Calculated properties

| Crystal | Symmetry | Case | Functional | Remark | CBM effective mass [m₀] | experiment |
|---|---|---|---|---|---|---|
| orthorhombic Ga3PAsSb | Imm2 | - | LDA | - | 0.04 | - |
| rhombohedral potassium sodium iodide (KNaI2) | R-3m | - | PBEsol | - | 0.29 | - |
| orthorhombic KMg2Zn2AsO3 | Amm2 | - | WC | - | 0.08 | - |
| trigonal barium strontium titanium oxide (BaSr2Ti3O9) | P-3m1 | - | PBEsol | - | 0.53 | - |
| orthorhombic Cd2Hg2Zn4P4Br3Cl | Fmm2 | - | LDA | - | 0.15 | - |
| 4H-PbI2 | - | 2D sheet, 2 monolayers | PBE+D3(BJ) | - | 0.26 | - |
| monoclinic Cs2LiSbIBr5 | Cm | - | PBE | - | 0.19 | - |
| monoclinic K2Y2S3O | Pm | - | PBEsol | doubtful | 0.58 | - |
| rhombohedral indium aluminum gallium oxide (InAl2GaO6) | R3 | - | PBE | - | 0.30 | - |
| rhombohedral K4PtPd intermetallic | R-3m | - | vdW-DF | doubtful | 0.41 | - |
| monoclinic SnGe2N4 | P21/m | - | PBE+D3 | - | 0.17 | - |
| monoclinic In2GaAl3SbAs5 | Cm | - | mBJ | - | 0.11 | - |
| tetragonal Ti2CO2 | I-4m2 | - | PBE+D3(BJ) | - | 0.72 | - |
| YScGaAl3N6 | C2 | - | PBE | doubtful | 0.47 | - |
| monoclinic Bi3SbSeTe5 | Cm | 2D sheet, 1-layer slab | LDA | - | 0.09 | - |
| MgCdZn6O8 | Imm2 | - | PBE | - | 0.17 | - |
| rhombohedral TaNbFe4Al2 intermetallic | R-3m | - | PBE | doubtful: the gap is so narrow that the bands may be inverted | 0.47 | - |
| zinc-blende AlP | F-43m | - | PBEsol | - | 0.31 | - |
| beta-PbO | Pbcm | 2D sheet, 2 monolayers | r2SCAN | - | 0.42 | - |
| MnCdV2O7 | C2 | - | AM05 | not the ground state; doubtful | 1.97 | - |
| Al4As3P | P-43m | - | RPBE | - | 0.32 | - |
| rhombohedral MoS2 | - | 2D sheet, 2 monolayers | non-SCC DFTB+LJ (tight binding) | - | 0.57 | - |
| LuSiGeNbO8 | I-4m2 | - | PBE | - | 2.53 | - |
| 24H-CdI2 | - | - | PBE+D3(BJ) | - | 0.74 | - |
| orthorhombic Cs2PO3F | Pnma | - | r2SCAN | - | 0.45 | - |
| rhombohedral bismuth indium gallium oxide (Bi2InGaO6) | R3 | - | PBE | - | 0.46 | - |
| rhombohedral InGaSSe | R3m | - | LDA | - | 0.11 | - |
| W3S4Se2 | Cm | sheet, 2 layers | rev-vdW-DF2 | doubtful | 0.66 | - |
| monoclinic ZrSn2S3Se3 | Cm | - | GLLB-SC | - | 0.79 | - |
| rhombohedral Mg6As2PBr3 | R32 | - | TPSS | - | 0.23 | - |
| Mg3CdH8 | Cmmm | - | PBEsol | - | 0.38 | - |
| ZB InP | - | - | WC | - | 0.04 | electron mass = 0.077 m_e (conductivity) |